Calculated properties

ωB97M-V//ωB97X-D3(BJ) gives ion-pair production in the gas phase (e + NbS2 → NbS⁺ + S⁻ + e) (remark: not checked against measurements; unsure, as CCSD(T) disagrees) a 0 K thermochemical threshold energy of 9.88 eV. ωB97M-V//ωB97X-D3(BJ) predicts that the gas-phase dissociative electron attachment e⁻ + SiCl3(NMe2) → SiCl3⁻ + NMe2 (remark: not checked against measurements) has a 0 K thermochemical threshold energy of 1.19 eV.